Q: What does r2SCAN give for Fe₆PtNi₂ (C2/m)?
A: The total magnetic moment per atom is 2.1 μB per atom.

Task: estimate the LDA result for a freestanding sheet of MnSeTe (P3m1) (2-layer stack).
Answer: total magnetic moment per atom 0.8 μB per atom

Q: What does PBEsol give for a (110) film of HfTiMoNi (about 9 Å thick, with Co for the outermost Ni) (remark: doubtful)?
A: The total magnetic moment per atom is 0.0 μB per atom.

Task: estimate the HSE06 result for a Rb₂OsF₆(1 1 0) slab (Fm3̄m) (d_slab = 12.2 Å).
Answer: total magnetic moment per atom 0.2 μB per atom

Q: What does PBEsol give for the (110) surface of MnFe2PtNi2 (P4mm) (5.6 Å film) (remark: not the ground state)?
A: The total magnetic moment per atom is 1.9 μB per atom.

Task: estimate the TM result for a CrCo₃(0001) slab (P6₃/mmc) (d_slab = 7.8 Å) (remark: doubtful).
Answer: total magnetic moment per atom 0.3 μB per atom

Q: What does r2SCAN give for a Mn₂CrGeN(1 0 0) slab (I4/mcm) (d_slab = 7.8 Å)?
A: The total magnetic moment per atom is 2.1 μB per atom.

Q: What does HSE06 give for a MnBiO₄(1 1 0) slab (I4₁/amd) (d_slab = 5.1 Å)?
A: The total magnetic moment per atom is 0.3 μB per atom.

Task: estimate the LDA result for Hf3ZrCr2Mn6 (R3m).
Answer: total magnetic moment per atom 0.2 μB per atom

Task: estimate the r2SCAN result for a Ba₃IrO₆(0 1 0) slab (C2/m) (d_slab = 12.0 Å) (remark: not the ground state).
Answer: total magnetic moment per atom 0.3 μB per atom

Q: What does PBEsol give for a TiIrCoSi(1 1 0) slab (F4̄3m) (d_slab = 10.4 Å) (remark: not the ground state)?
A: The total magnetic moment per atom is 0.1 μB per atom.

Q: What does r2SCAN give for CoPtAl₆ (Cm)?
A: The total magnetic moment per atom is 0.2 μB per atom.

Task: estimate the PBEsol result for a Co₆BSn₂(1 1 1) slab (Fm3̄m) (d_slab = 17.2 Å).
Answer: total magnetic moment per atom 0.4 μB per atom

Q: What does HSE06 give for a (010) film of Fe2Zr3Si4 (about 8 Å thick (on the ordered crystal's own axes), with Co for the outermost Fe)?
A: The total magnetic moment per atom is 0.4 μB per atom.

Task: estimate the r2SCAN result for Zr₄TiAl₃ (Fmmm).
Answer: total magnetic moment per atom 0.2 μB per atom

Task: estimate the PBEsol result for a Mn₅Si(101̄0) slab (P6̄2m) (d_slab = 11.0 Å) (remark: doubtful).
Answer: total magnetic moment per atom 0.0 μB per atom